Calculated properties

Within r2SCAN meta-GGA, a neutral Al-on-Y antisite (next to 6 B, 12 Ni and 2 Y) in YNi3AlB in P6/mmm (36-atom cell) is found to have an electronic density of states near the Fermi level (within about 0.4 eV) of 0.528 states/eV per atom. Within DFT (PBEsol), a cadmium atom occupying a zinc lattice site (site 1 of 3) in CaZn₁₁ in I4₁/amd (site fraction 1/22) is found to have an electronic density of states near the Fermi level (within about 0.4 eV) of 0.196 states/eV per atom. Within DFT (PBEsol), a neutral hafnium-on-scandium antisite defect in CaHf₂N₄Sc in Imma (32-site supercell) is found to have an electronic density of states near the Fermi level (within about 0.4 eV) of 0.185 states/eV per atom. Within HSE06 hybrid DFT, AlGeSc in P4/nmm is found to have an electronic density of states near the Fermi level (within about 0.4 eV) of 0.402 states/eV per atom. Within DFT (PBEsol), Sr2TaNb4CO8 in Imma (close pair) is found to have an electronic density of states near the Fermi level (within about 0.4 eV) of 0.251 states/eV per atom. SSc₂ in P4/nmm was studied in DFT (PBEsol), where its electronic density of states near the Fermi level (within about 0.4 eV) equals 0.793 states/eV per atom. Within r2SCAN meta-GGA, a neutral palladium monovacancy in CuPd₆Pt in Fm3̄m (32-site supercell) is found to have an electronic density of states near the Fermi level (within about 0.4 eV) of 1.300 states/eV per atom. Within HSE06 hybrid DFT, an oxygen atom occupying a nitrogen lattice site in Al₄As₂NP in Pmm2 (site fraction 1/4) is found to have an electronic density of states near the Fermi level (within about 0.4 eV) of 0.076 states/eV per atom. Within DFT (PBEsol), an iron atom occupying a palladium lattice site in AlCuPd₂ in I4/mmm (dopant: Fe, 6.25%) is found to have an electronic density of states near the Fermi level (within about 0.4 eV) of 0.332 states/eV per atom, a spin polarisation near the Fermi level of -23.67 %, a total spin magnetic moment of the cell of 1.679 μ_B and a highest spin moment of any atom of 2.130 μ_B. Within OFR2, Al₁₂Nb₃Ti in Im3̄m is found to have an electronic density of states near the Fermi level (within about 0.4 eV) of 0.538 states/eV per atom and an alloy formation enthalpy from the Pm3̄m parent compounds TiAl₃ and NbAl₃ of -0.049 meV/atom. HfInZr₄ in P2/m was studied in HISS, where its electronic density of states near the Fermi level (within about 0.4 eV) equals 0.843 states/eV per atom. Within DFT (PBEsol), Fe₂O₄Y in C2/m is found to have an electronic density of states near the Fermi level (within about 0.4 eV) of 0.451 states/eV per atom and a highest spin moment of any atom of 3.392 μ_B. A manganese atom occupying a copper lattice site in CoCuPtTi in Pmmm (site fraction 1/8) was studied in DFT (PBEsol), where its electronic density of states near the Fermi level (within about 0.4 eV) equals 0.485 states/eV per atom, its spin polarisation near the Fermi level equals -28.10 %, its total spin magnetic moment of the cell equals 2.808 μ_B and its highest spin moment of any atom equals 2.091 μ_B. Within r2SCAN meta-GGA, a fluorine atom occupying an oxygen lattice site in anti-CdI2-type OTi₂ (site fraction 1/9) is found to have an electronic density of states near the Fermi level (within about 0.4 eV) of 0.407 states/eV per atom. A cobalt atom occupying a chromium lattice site in Cr₂InS₄ in I4₁/amd (site fraction 1/8) was studied in DFT (PBEsol), where its electronic density of states near the Fermi level (within about 0.4 eV) equals 0.471 states/eV per atom, its spin polarisation near the Fermi level equals -6.91 %, its total spin magnetic moment of the cell equals 21.48 μ_B and its highest spin moment of any atom equals 2.789 μ_B. Within r2SCAN+SOC, a neutral molybdenum monovacancy in MoNbSi in Pnma (24-site supercell) is found to have an electronic density of states near the Fermi level (within about 0.4 eV) of 0.539 states/eV per atom. La₂Ni₃Pd₄ in Fmmm was studied in MS-PBEl, where its electronic density of states near the Fermi level (within about 0.4 eV) equals 0.901 states/eV per atom. Within HSE06 hybrid DFT, a zinc atom occupying a palladium lattice site in AuPdRhZr in Pmmm (site fraction 1/8) is found to have an electronic density of states near the Fermi level (within about 0.4 eV) of 0.401 states/eV per atom. Within r2SCAN+D3(BJ)-ATM, a neutral Zr interstitial in Zr3Ti2Pt3 in P63/mcm (32-atom cell) is found to have an electronic density of states near the Fermi level (within about 0.4 eV) of 0.938 states/eV per atom. Within HSE06 hybrid DFT, a neutral niobium-on-hafnium antisite defect (site 2 of 3) in Hf₃N₆NbTa₂ in P3m1 (48-site supercell) is found to have an electronic density of states near the Fermi level (within about 0.4 eV) of 0.225 states/eV per atom. The neutral lanthanum self-interstitial in AsLaNRu in P4/nmm (32-site supercell) was studied in r2SCAN+D3(BJ)-ATM, where its electronic density of states near the Fermi level (within about 0.4 eV) equals 0.277 states/eV per atom. Within optB88-vdW, Zr substituting for Hf (site 1 of 2) in CaHf3N4 in P63/mmc (16.7% Zr) is found to have an electronic density of states near the Fermi level (within about 0.4 eV) of 0.235 states/eV per atom. Within BEEF-vdW, the neutral calcium self-interstitial in Ca₃FeN₃ in P6₃/m (28-site supercell) is found to have an electronic density of states near the Fermi level (within about 0.4 eV) of 0.247 states/eV per atom, a total spin magnetic moment of the cell of 0.000 μ_B and a highest spin moment of any atom of 2.840 μ_B. Within optB88-vdW, a neutral barium monovacancy (site 2 of 2) in Ba₃Bi₂O₉Sc in P3̄m1 (30-site supercell) is found to have an electronic density of states near the Fermi level (within about 0.4 eV) of 0.164 states/eV per atom. Cu₅Pt₇ in C2 was studied in HSE06 hybrid DFT, where its electronic density of states near the Fermi level (within about 0.4 eV) equals 0.578 states/eV per atom. Within r2SCAN meta-GGA, an aluminum atom occupying a zinc lattice site in GaYZn in P6₃mc (site fraction 1/8) is found to have an electronic density of states near the Fermi level (within about 0.4 eV) of 0.294 states/eV per atom. Within SCAN+rVV10, a neutral aluminum monovacancy (next to 5 As) in Al₅As₃GaN₃ in P1 (24-site supercell) is found to have an electronic density of states near the Fermi level (within about 0.4 eV) of 0.197 states/eV per atom. A zirconium atom occupying a scandium lattice site (11-fold site) in ordered Sc₂Te₀.₅Se₀.₅ in P2₁/m (site fraction 1/16) was studied in r2SCAN meta-GGA, where its electronic density of states near the Fermi level (within about 0.4 eV) equals 0.904 states/eV per atom. CoSiY in P4/nmm was studied in r2SCAN meta-GGA, where its electronic density of states near the Fermi level (within about 0.4 eV) equals 0.665 states/eV per atom. Within r2SCAN meta-GGA, a neutral V-on-Se antisite in V5Se2S2 in C2/m (27-atom cell) is found to have an electronic density of states near the Fermi level (within about 0.4 eV) of 0.665 states/eV per atom. Au₃CuMg in C2/c was studied in HSE06 hybrid DFT, where its electronic density of states near the Fermi level (within about 0.4 eV) equals 0.247 states/eV per atom. Within HSE06 hybrid DFT, NiPtRuV in Pmmm is found to have an electronic density of states near the Fermi level (within about 0.4 eV) of 0.658 states/eV per atom.